DFT results

r²SCAN gives Y2IrSi3 (P63/mmc) a mean Bader charge (Y) of 1.74 e, a mean Bader charge (Ir) of -2.09 e and a mean Bader charge (Si) of -0.47 e.
r²SCAN gives LaHfAs2 (R-3m, no. 166) a mean Bader charge (La) of 1.54 e, a mean Bader charge (Hf) of 1.80 e and a mean Bader charge (As) of -1.67 e.
r2SCAN+rVV10 predicts that C12H20Cl8N2Ni3O2 (P-1, no. 2) has a mean Bader charge (N) of -1.36 e, a mean Bader charge (H) of 0.24 e, a mean Bader charge (Ni) of 1.15 e, a mean Bader charge (C) of 0.16 e, a mean Bader charge (O) of -1.19 e and a mean Bader charge (Cl) of -0.65 e.
r2SCAN+rVV10 predicts that Ba2RhN (P4/mmm, no. 123) has a mean Bader charge (Ba) of 1.00 e, a mean Bader charge (Rh) of -0.62 e and a mean Bader charge (N) of -1.31 e.
r²SCAN predicts that high-pressure CsB5O8 has a mean Bader charge (Cs) of 0.92 e, a mean Bader charge (B) of 2.44 e and a mean Bader charge (O) of -1.64 e.
r²SCAN predicts that Sc3CoSi3 (C2/m, no. 12) has a mean Bader charge (Sc) of 1.50 e, a mean Bader charge (Co) of -0.82 e and a mean Bader charge (Si) of -1.23 e.
r²SCAN predicts that Pb2BiVO6 (Pnma, no. 62) has a mean Bader charge (Pb) of 1.41 e, a mean Bader charge (Bi) of 1.95 e, a mean Bader charge (V) of 2.22 e and a mean Bader charge (O) of -1.17 e.
r2SCAN+U gives MoP2O7 (P21) a mean Bader charge (Mo) of 2.55 e, a mean Bader charge (P) of 3.90 e and a mean Bader charge (O) of -1.48 e.